Fr1 La1 O8 Se2 (space group P-3) | r2SCAN meta-GGA | electron occupation of the 5d subshell per lanthanum atom: 1.1 | occupied La 5d band centre relative to the VBM: -2.98 eV | electron occupation of the 4f subshell per lanthanum atom: 0.2 | occupied La 4f band centre relative to the VBM: -1.76 eV | electron occupation of the 4p subshell per selenium atom: 1.4 | occupied Se 4p band centre relative to the VBM: -4.90 eV
ZrTiO4 (space group P21212) | r2SCAN meta-GGA | electron occupation of the 4d subshell per zirconium atom: 1.7 | occupied Zr 4d band centre relative to the VBM: -3.11 eV | electron occupation of the 3d subshell per titanium atom: 1.9 | occupied Ti 3d band centre relative to the VBM: -3.01 eV | electron occupation of the 2p subshell per oxygen atom: 4.9 | occupied O 2p band centre relative to the VBM: -2.13 eV
Eu1 In1 N1 (space group P4/nmm) | r2SCAN meta-GGA | electron occupation of the 5p subshell per indium atom: 1.6 | normalized first moment of the occupied In 5p projected density of states about EF: -3.44 eV | electron occupation of the 2p subshell per nitrogen atom: 4.0 | normalized first moment of the occupied N 2p projected density of states about EF: -2.79 eV
Ba1 F6 Rh1 (space group R-3) | r2SCAN meta-GGA | electron occupation of the 5p subshell per barium atom: 6.0 | occupied Ba 5p band centre relative to the VBM: -10.69 eV | electron occupation of the 4d subshell per rhodium atom: 6.6 | occupied Rh 4d band centre relative to the VBM: -3.35 eV | electron occupation of the 2p subshell per fluorine atom: 5.6 | occupied F 2p band centre relative to the VBM: -3.67 eV
Ag2 La1 Si2 (space group P4/nmm) | r2SCAN meta-GGA | electron occupation of the 5d subshell per lanthanum atom: 2.2 | normalized first moment of the occupied La 5d projected density of states about EF: -2.51 eV | electron occupation of the 4f subshell per lanthanum atom: 0.2 | normalized first moment of the occupied La 4f projected density of states about EF: -1.77 eV | electron occupation of the 4d subshell per silver atom: 9.7 | normalized first moment of the occupied Ag 4d projected density of states about EF: -5.65 eV
Cu4 Pd5 Ti1 (space group P4/mmm) | r2SCAN meta-GGA | electron occupation of the 3d subshell per titanium atom: 2.7 | normalized first moment of the occupied Ti 3d projected density of states about EF: -2.82 eV | electron occupation of the 4d subshell per palladium atom: 9.4 | normalized first moment of the occupied Pd 4d projected density of states about EF: -3.09 eV | electron occupation of the 3d subshell per copper atom: 9.8 | normalized first moment of the occupied Cu 3d projected density of states about EF: -2.17 eV
half-Heusler MgAuSn | r2SCAN meta-GGA | electron occupation of the 5d subshell per gold atom: 9.7 | normalized first moment of the occupied Au 5d projected density of states about EF: -5.34 eV | electron occupation of the 5s subshell per tin atom: 1.7 | normalized first moment of the occupied Sn 5s projected density of states about EF: -7.39 eV | electron occupation of the 5p subshell per tin atom: 3.4 | normalized first moment of the occupied Sn 5p projected density of states about EF: -2.86 eV
B2 Gd3 Ni13 (space group P6/mmm) | r2SCAN meta-GGA | electron occupation of the 2p subshell per boron atom: 2.7 | normalized first moment of the occupied B 2p projected density of states about EF: -4.46 eV
Ga1 Pt1 Sc2 (space group P21/m) | r2SCAN meta-GGA | electron occupation of the 4p subshell per gallium atom: 2.7 | normalized first moment of the occupied Ga 4p projected density of states about EF: -2.30 eV
CrPd15Zn4 (space group P4/mmm) | r2SCAN meta-GGA | electron occupation of the 3d subshell per chromium atom: 4.8 | normalized first moment of the occupied Cr 3d projected density of states about EF: -1.85 eV | electron occupation of the 4d subshell per palladium atom: 9.4 | normalized first moment of the occupied Pd 4d projected density of states about EF: -2.66 eV | electron occupation of the 3d subshell per zinc atom: 10 | normalized first moment of the occupied Zn 3d projected density of states about EF: -7.00 eV
Au1 Co2 Nb2 (space group P4/mbm) | r2SCAN meta-GGA | electron occupation of the 4d subshell per niobium atom: 4.4 | normalized first moment of the occupied Nb 4d projected density of states about EF: -2.72 eV | electron occupation of the 3d subshell per cobalt atom: 7.8 | normalized first moment of the occupied Co 3d projected density of states about EF: -2.35 eV | electron occupation of the 5d subshell per gold atom: 9.5 | normalized first moment of the occupied Au 5d projected density of states about EF: -5.24 eV
1T-Ta2CS2 (space group P-3m1) | r2SCAN+rVV10 | electron occupation of the 5d subshell per tantalum atom: 3.8 | electron occupation of the 2p subshell per carbon atom: 3.4 | normalized first moment of the occupied C 2p projected density of states about EF: -5.10 eV | electron occupation of the 3p subshell per sulfur atom: 4.4 | normalized first moment of the occupied S 3p projected density of states about EF: -3.68 eV
Be1 Cd1 S2 (space group Pmc21) | r2SCAN meta-GGA | electron occupation of the 4d subshell per cadmium atom: 10 | occupied Cd 4d band centre relative to the VBM: -7.89 eV | electron occupation of the 3p subshell per sulfur atom: 4.9 | occupied S 3p band centre relative to the VBM: -2.60 eV
MnIrZn2 (space group Fm-3m) | r2SCAN meta-GGA | electron occupation of the 3d subshell per manganese atom: 5.7 | normalized first moment of the occupied Mn 3d projected density of states about EF: -3.38 eV | electron occupation of the 5d subshell per iridium atom: 8.5 | normalized first moment of the occupied Ir 5d projected density of states about EF: -2.76 eV | electron occupation of the 3d subshell per zinc atom: 10 | normalized first moment of the occupied Zn 3d projected density of states about EF: -7.54 eV
In1 Pd5 (space group P-62m) | r2SCAN meta-GGA | electron occupation of the 4d subshell per palladium atom: 9.3 | normalized first moment of the occupied Pd 4d projected density of states about EF: -2.40 eV | electron occupation of the 5s subshell per indium atom: 1.1 | normalized first moment of the occupied In 5s projected density of states about EF: -6.32 eV | electron occupation of the 5p subshell per indium atom: 1.9 | normalized first moment of the occupied In 5p projected density of states about EF: -3.59 eV
C1 Cu1 Na2 O7 P1 (space group P21/m) | r2SCAN meta-GGA | electron occupation of the 2p subshell per oxygen atom: 4.9 | occupied O 2p band centre relative to the VBM: -2.93 eV
La5 P6 Sr1 (space group C2/m) | r2SCAN+rVV10 | electron occupation of the 5d subshell per lanthanum atom: 1.9 | electron occupation of the 4f subshell per lanthanum atom: 0.2 | normalized first moment of the occupied La 4f projected density of states about EF: -0.73 eV | electron occupation of the 3p subshell per phosphorus atom: 4.0 | normalized first moment of the occupied P 3p projected density of states about EF: -1.06 eV
RbPbBiBr6 (space group P-31c) | r2SCAN+rVV10 | electron occupation of the 4p subshell per rubidium atom: 6.0 | occupied Rb 4p band centre relative to the VBM: -9.25 eV | electron occupation of the 6s subshell per lead atom: 2.0 | occupied Pb 6s band centre relative to the VBM: -6.06 eV | electron occupation of the 6p subshell per lead atom: 1.3 | electron occupation of the 6s subshell per bismuth atom: 2.0
Cl7 Cr2 In3 (space group C2/m) | r2SCAN+U+rVV10 | electron occupation of the 5s subshell per indium atom: 1.9 | normalized first moment of the occupied In 5s projected density of states about EF: -3.76 eV | electron occupation of the 5p subshell per indium atom: 0.7 | electron occupation of the 3d subshell per chromium atom: 4.6 | normalized first moment of the occupied Cr 3d projected density of states about EF: -2.73 eV | electron occupation of the 3p subshell per chlorine atom: 5.5
Al2 Fe1 I8 (space group C2/m) | r2SCAN+U+rVV10 | electron occupation of the 3d subshell per iron atom: 6.3 | occupied Fe 3d band centre relative to the VBM: -4.04 eV | electron occupation of the 3p subshell per aluminum atom: 1.8 | electron occupation of the 5p subshell per iodine atom: 5.3 | occupied I 5p band centre relative to the VBM: -1.56 eV
C10H10N4O6 (space group Fdd2) | r2SCAN+rVV10 | electron occupation of the 2p subshell per nitrogen atom: 2.6 | occupied N 2p band centre relative to the VBM: -7.02 eV
ordered Na1.5Li0.5HfTe3 (space group C2/m) | r2SCAN+rVV10 | electron occupation of the 5d subshell per hafnium atom: 2.7 | electron occupation of the 5s subshell per tellurium atom: 1.8 | occupied Te 5s band centre relative to the VBM: -10.70 eV | electron occupation of the 5p subshell per tellurium atom: 4.8 | occupied Te 5p band centre relative to the VBM: -2.25 eV
Ga2 Pd1 Rh4 Sc1 (space group P4/mmm) | r2SCAN meta-GGA | electron occupation of the 3d subshell per scandium atom: 1.8 | normalized first moment of the occupied Sc 3d projected density of states about EF: -2.82 eV | electron occupation of the 4d subshell per rhodium atom: 8.4 | normalized first moment of the occupied Rh 4d projected density of states about EF: -2.54 eV | electron occupation of the 4d subshell per palladium atom: 9.2 | normalized first moment of the occupied Pd 4d projected density of states about EF: -3.02 eV
Mn3 Ni12 Ta1 (space group P4/mmm) | r2SCAN meta-GGA | electron occupation of the 5d subshell per tantalum atom: 4.1 | normalized first moment of the occupied Ta 5d projected density of states about EF: -3.72 eV | electron occupation of the 3d subshell per manganese atom: 5.7 | normalized first moment of the occupied Mn 3d projected density of states about EF: -2.63 eV | electron occupation of the 3d subshell per nickel atom: 8.8 | normalized first moment of the occupied Ni 3d projected density of states about EF: -2.21 eV